Computed values

* MnMo2WB4 (Amm2): r²SCAN E_f -0.5 eV atom⁻¹
* L10 iron palladium: r²SCAN E_f -0.1 eV atom⁻¹
* Ta2Ti3C4 (C2/m): r²SCAN E_f -0.9 eV atom⁻¹
* TbTiO3F (C2/m): r²SCAN E_f -3.8 eV atom⁻¹
* BiSn2Ga (I-42d): r2SCAN+rVV10 E_f 0.1 eV atom⁻¹
* Mo4GaS8 (F-43m): r²SCAN E_f -0.9 eV atom⁻¹
* Ba8Ti3Nb4O24 (P3m1): r²SCAN E_f -3.3 eV atom⁻¹
* Be2BO3F (R-3c): r²SCAN E_f -3.0 eV atom⁻¹
* Ga3ZnY4 (Imm2): r²SCAN E_f -0.7 eV atom⁻¹
* KSbP2Se6 (P2_1): r2SCAN+rVV10 E_f -0.4 eV atom⁻¹
* TaRuSi (Ima2): r²SCAN E_f -0.7 eV atom⁻¹
* scheelite-type calcium molybdate (I4_1/a): HSE E_f -2.5 eV atom⁻¹ [experimental value: formation enthalpy -1546 kJ/mol (powellite, tetragonal, 298 K)]
* Zr2ZnIn3 (I-4m2): r2SCAN+rVV10 E_f -0.4 eV atom⁻¹
* Pd3Ca2 (Immm): r²SCAN E_f -0.7 eV atom⁻¹
* Nb2Mn3Al (P63/mmc): r²SCAN E_f -0.2 eV atom⁻¹
* ordered Ge0.125Si0.875 (P-43m): r2SCAN+rVV10 E_f 0.0 eV atom⁻¹
* BaLaO (P4/nmm): r²SCAN E_f -2.0 eV atom⁻¹
* As2Se5 (arsenic pentaselenide) (Fdd2): r2SCAN+rVV10 E_f 0.0 eV atom⁻¹
* SnTi2CaO6 (Pmn2_1): r²SCAN E_f -2.9 eV atom⁻¹
* CrWV2 (Immm): r²SCAN E_f 0.0 eV atom⁻¹
* BaTlIO6 (P312): HSE E_f -1.1 eV atom⁻¹
* Sc3As2S (Immm): r²SCAN E_f -1.8 eV atom⁻¹
* Cu2Ga2Te3S (C2): r²SCAN E_f -0.4 eV atom⁻¹
* BiLa3S6 (P2_1/m): r²SCAN E_f -2.0 eV atom⁻¹